Simulation summary

Within BEEF-vdW on rescaled rev-vdW-DF2 geometries, one Cl-for-Al substitution 5.7 Å deep in NiAl(100) with Al termination (remark: the same calculation in rev-vdW-DF2 missed its lab check on pure metals; the clean slab may be magnetic) is found to have an E<sub>sub</sub> (Cl from HCl(g) − ½H<sub>2</sub>(g), Al to Al(s)) of 4.70 eV.
a single copper atom substituted into the molybdenum lattice 4.4 Å beneath the (110) face was studied in BEEF-vdW on rescaled rev-vdW-DF2 geometries (remark: the same calculation in rev-vdW-DF2 missed its lab check on pure metals), where its substitutional energy of Cu at the Mo site (μ_Cu and μ_Mo from the pure solids) equals 1.08 eV.
Within r2SCAN+rVV10 on rescaled rev-vdW-DF2 geometries, substitutional Sb at the Ni site 4.0 Å below the Ni/Si-terminated NiSi(111) surface (axes chosen so that b < a < c) (remark: the same calculation in rev-vdW-DF2 missed its lab check on pure metals; metastable, as a structure with a displaced host atom lies over 1 eV lower) is found to have a substitutional formation energy E<sub>f</sub> (μ_Sb from gaseous SbH<sub>3</sub> minus 3/2 H<sub>2</sub>, μ_Ni from ferromagnetic solid Ni) of 3.21 eV.
Within BEEF-vdW on rescaled rev-vdW-DF2 geometries, Sn substituting for one Si atom at a depth of 3.0 Å in Co/Si-terminated CoSi(100) (remark: the same calculation in rev-vdW-DF2 missed its lab check on pure metals; the clean slab may be magnetic) is found to have a substitutional defect formation energy with chemical potentials from solid α-Sn and solid Si of 2.45 eV.
Within rev-vdW-DF2, Cl in place of one W atom 3.1 Å below the Si-terminated tetragonal WSi2(112) surface (Cl relaxes off the site) (remark: this method missed its lab check on pure metals) is found to have an E<sub>sub</sub> (Cl from HCl(g) − ½H<sub>2</sub>(g), W to W(s)) of 4.81 eV and a segregation energy relative to the equivalent site 5.1 Å below the surface (negative if this site is favored) of -1.01 eV.
Within RPBE on rescaled rev-vdW-DF2 geometries, one tantalum atom replacing titanium at a lattice site 1.3 Å below the terminating aluminum layer of the gamma-phase TiAl (110) surface (indices in the basis of the four-atom cell's lattice vectors) (remark: the same calculation in rev-vdW-DF2 missed its lab check on pure metals) is found to have a substitutional energy of Ta at the Ti site (μ_Ta and μ_Ti from the pure solids) of 0.34 eV and a segregation energy relative to the equivalent site 4.2 Å below the surface (negative if this site is favored) of 0.07 eV.
Ta in place of one Si atom in the top plane of the Si-terminated NbSi2(10-12) surface was studied in BEEF-vdW on rescaled rev-vdW-DF2 geometries (remark: the same calculation in rev-vdW-DF2 missed its lab check on pure metals), where its substitutional energy of Ta at the Si site (μ_Ta and μ_Si from the pure solids) equals 2.17 eV and its segregation energy relative to the equivalent site 4.1 Å below the surface (negative if this site is favored) equals 0.36 eV.
Sn_Ta in a-Ru<sub>37</sub>Ta<sub>37</sub>N<sub>26</sub> (site-averaged) was studied in r2SCAN (remark: not checked against measurements; a learned potential made the glass; only 2 sites gave a value), where its ΔE<sub>sub</sub>, reference: bulk Sn, bulk Ta equals 2.65 eV.
Within BEEF-vdW on rescaled rev-vdW-DF2 geometries, a single O-for-Ta substitution 3.3 Å under the terminating Si plane of TaSi<sub>2</sub>(10-12) (oxygen relaxes away from the ideal site) (remark: the same calculation in rev-vdW-DF2 missed its lab check on pure metals) is found to have a substitution energy of O for Ta (O referenced to gas-phase H<sub>2</sub>O minus H<sub>2</sub>, Ta to solid Ta) of 3.72 eV and a segregation energy relative to the equivalent site 4.2 Å below the surface (negative if this site is favored) of -0.51 eV.
Al in place of one Sc atom 0.2 Å below the Al/Sc-terminated Al3Sc(111) surface was studied in r2SCAN+rVV10 on rescaled rev-vdW-DF2 geometries (remark: the same calculation in rev-vdW-DF2 missed its lab check on pure metals), where its substitutional energy of Al at the Sc site (μ_Al and μ_Sc from the pure solids) equals 1.85 eV and its segregation energy relative to the equivalent site 4.9 Å below the surface (negative if this site is favored) equals -0.95 eV.
the N-terminated (10-11) surface of epsilon-phase TaN containing one C-on-Ta point defect at a depth of 3.3 Å (carbon relaxes away from the ideal site) was studied in rev-vdW-DF2 (remark: this method missed its lab check on pure metals), where its E<sub>sub</sub> (C from CH<sub>4</sub>(g) − 2 H<sub>2</sub>(g), Ta to Ta(s)) equals 6.60 eV.
Within rev-vdW-DF2, W in place of one Si atom 4.2 Å below the Ru/Si-terminated CsCl-type RuSi(110) surface (remark: this method missed its lab check on pure metals) is found to have a substitutional energy of W at the Si site (μ_W and μ_Si from the pure solids) of 2.07 eV.
Within RPBE on rescaled rev-vdW-DF2 geometries, Rh(110) with one top-layer Rh atom replaced by Al (remark: the same calculation in rev-vdW-DF2 missed its lab check on pure metals) is found to have a substitutional energy of Al at the Rh site (μ_Al and μ_Rh from the pure solids) of -2.12 eV.
a single silicon atom substituted into the ruthenium lattice 4.2 Å beneath the (0001) face was studied in rev-vdW-DF2 (remark: this method missed its lab check on pure metals), where its substitutional energy of Si at the Ru site (μ_Si and μ_Ru from the pure solids) equals -0.27 eV.
one Pt-for-Si substitution 5.1 Å deep in PtSi(011) with Si termination (axes chosen so that b < a < c) was studied in r2SCAN+rVV10 on rescaled rev-vdW-DF2 geometries (remark: the same calculation in rev-vdW-DF2 missed its lab check on pure metals), where its substitutional energy of Pt at the Si site (μ_Pt and μ_Si from the pure solids) equals 1.18 eV.
Within BEEF-vdW on rescaled rev-vdW-DF2 geometries, Cu in place of one Ir atom 3.8 Å below the Ir(100) surface (remark: the same calculation in rev-vdW-DF2 missed its lab check on pure metals; the real surface reconstructs, unlike this one) is found to have a substitutional energy of Cu at the Ir site (μ_Cu and μ_Ir from the pure solids) of 0.49 eV.
Within rev-vdW-DF2, O_Sc in ScSi(010) (Sc-terminated, top-plane site) (axes c < a < b, O relaxes off the site) (remark: this method missed its lab check on pure metals; run without spin, though it may be magnetic; metastable, as the impurity lies lower away from the site) is found to have a substitution energy of O for Sc (O referenced to gas-phase H<sub>2</sub>O minus H<sub>2</sub>, Sc to solid Sc) of 1.12 eV and a segregation energy relative to the equivalent site 4.8 Å below the surface (negative if this site is favored) of -1.08 eV.
Ta(110) with one top-layer Ta atom replaced by Mo was studied in BEEF-vdW on rescaled rev-vdW-DF2 geometries (remark: the same calculation in rev-vdW-DF2 missed its lab check on pure metals), where its substitutional energy of Mo at the Ta site (μ_Mo and μ_Ta from the pure solids) equals -0.23 eV and its segregation energy relative to the equivalent site 4.6 Å below the surface (negative if this site is favored) equals 0.15 eV.
Within RPBE on rescaled rev-vdW-DF2 geometries, substitutional Cu at the Al site 2.1 Å below the Al/Ru-terminated RuAl(110) surface (remark: the same calculation in rev-vdW-DF2 missed its lab check on pure metals) is found to have a substitutional energy of Cu at the Al site (μ_Cu and μ_Al from the pure solids) of 2.19 eV and a segregation energy relative to the equivalent site 4.2 Å below the surface (negative if this site is favored) of 0.02 eV.
Within RPBE on rescaled rev-vdW-DF2 geometries, one I-for-Si substitution 3.0 Å deep in NiSi<sub>2</sub>(111) with Si termination (remark: the same calculation in rev-vdW-DF2 missed its lab check on pure metals; a whole plane shifted sideways, so it may depend on the slab's size) is found to have an E<sub>sub</sub> (I from HI(g) − ½H<sub>2</sub>(g), Si to Si(s)) of 4.26 eV and a segregation energy relative to the equivalent site 4.6 Å below the surface (negative if this site is favored) of -0.10 eV.
Within BEEF-vdW on rescaled rev-vdW-DF2 geometries, a single silver atom substituted into the copper lattice 5.4 Å beneath the (100) face (remark: the same calculation in rev-vdW-DF2 missed its lab check on pure metals) is found to have a substitutional energy of Ag at the Cu site (μ_Ag and μ_Cu from the pure solids) of 0.43 eV.
F in place of one Si atom 4.5 Å below the Si-terminated CoSi2(111) surface (F relaxes off the site) was studied in rev-vdW-DF2 (remark: this method missed its lab check on pure metals; the thin clean slab is slightly more stable with its upper planes slid), where its E<sub>sub</sub> (F from HF(g) − ½H<sub>2</sub>(g), Si to Si(s)) equals 2.66 eV and its segregation energy relative to the equivalent site 6.1 Å below the surface (negative if this site is favored) equals -0.09 eV.
Within RPBE on rescaled rev-vdW-DF2 geometries, H_Al in IrAl(110) (top surface layer, Al/Ir-terminated) (H sits at the side of the vacancy, whose formation is included) (remark: the same calculation in rev-vdW-DF2 missed its lab check on pure metals) is found to have a substitution energy (H taken from gaseous ½ H2, Al returned to solid Al) of 2.66 eV and a segregation energy relative to the equivalent site 4.4 Å below the surface (negative if this site is favored) of -0.13 eV.
a single Cu-for-Mo substitution 0.6 Å under the terminating Si plane of Mo<sub>3</sub>Si(110) was studied in BEEF-vdW on rescaled rev-vdW-DF2 geometries (remark: the same calculation in rev-vdW-DF2 missed its lab check on pure metals), where its substitutional energy of Cu at the Mo site (μ_Cu and μ_Mo from the pure solids) equals 0.83 eV and its segregation energy relative to the equivalent site 4.1 Å below the surface (negative if this site is favored) equals -0.92 eV.
Within rev-vdW-DF2, a single P-for-Zr substitution 4.3 Å under the terminating Si plane of ZrSi<sub>2</sub>(021) (axes c < a < b, P relaxes off the site) (remark: this method missed its lab check on pure metals) is found to have a substitution energy E<sub>sub</sub> with PH<sub>3</sub> gas minus 3/2 H<sub>2</sub> as the P reservoir and solid Zr as the Zr reservoir of 3.87 eV.
Within r2SCAN, Na_Ti in a-Ti<sub>42</sub>Si<sub>8</sub>N<sub>50</sub> (site-averaged) (remark: not checked against measurements; a learned potential made the glass) is found to have a ΔE<sub>sub</sub>, reference: bulk Na, bulk Ti of 1.87 eV.
Within r2SCAN+rVV10 on rescaled rev-vdW-DF2 geometries, substitutional Ag on one Si site 0.6 Å below the Si-terminated C54-TiSi<sub>2</sub>(111) surface (cell edges a₀ < b₀ < c₀) (remark: the same calculation in rev-vdW-DF2 missed its lab check on pure metals; the clean surface is partly reconstructed; metastable, as a structure with a displaced host atom lies lower) is found to have a substitutional energy of Ag at the Si site (μ_Ag and μ_Si from the pure solids) of 1.14 eV and a segregation energy relative to the equivalent site 4.4 Å below the surface (negative if this site is favored) of -0.90 eV.
a single P-for-Ti substitution 4.0 Å under the terminating Al plane of Al<sub>3</sub>Ti(110) (phosphorus relaxes away from the ideal site) was studied in r2SCAN+rVV10 on rescaled rev-vdW-DF2 geometries (remark: the same calculation in rev-vdW-DF2 missed its lab check on pure metals), where its substitution energy E<sub>sub</sub> with PH<sub>3</sub> gas minus 3/2 H<sub>2</sub> as the P reservoir and solid Ti as the Ti reservoir equals 1.83 eV.
Within r2SCAN+rVV10 on rescaled rev-vdW-DF2 geometries, Ni in place of one Si atom 3.5 Å below the Ni-terminated δ-Ni2Si(100) surface (axes chosen so that b < a < c) (remark: the same calculation in rev-vdW-DF2 missed its lab check on pure metals; the clean slab may be magnetic) is found to have a substitution energy E<sub>sub</sub> (Ni from FM bulk Ni, Si to bulk Si) of 1.98 eV.
Within r2SCAN+rVV10 on rescaled rev-vdW-DF2 geometries, Sn substituting for one Co atom at a depth of 0.2 Å in Al/Co-terminated CoAl(110) (tin relaxes away from the ideal site) (remark: the same calculation in rev-vdW-DF2 missed its lab check on pure metals; the slab may have a lower magnetic state; metastable, as the impurity lies lower away from the site) is found to have a substitution energy (Sn taken from solid α-Sn, Co returned to ferromagnetic solid Co) of -0.04 eV and a segregation energy relative to the equivalent site 4.1 Å below the surface (negative if this site is favored) of -4.27 eV.
Within BEEF-vdW on rescaled rev-vdW-DF2 geometries, a single platinum atom substituted into the tungsten lattice 4.4 Å beneath the (110) face (remark: the same calculation in rev-vdW-DF2 missed its lab check on pure metals) is found to have a substitutional energy of Pt at the W site (μ_Pt and μ_W from the pure solids) of 0.95 eV.
Al_W in a-W<sub>50</sub>Si<sub>20</sub>N<sub>30</sub> (site-averaged) was studied in RPBE on r2SCAN geometries (remark: not checked against measurements; a learned potential made the glass), where its ΔE<sub>sub</sub>, reference: bulk Al, bulk W equals -0.30 eV.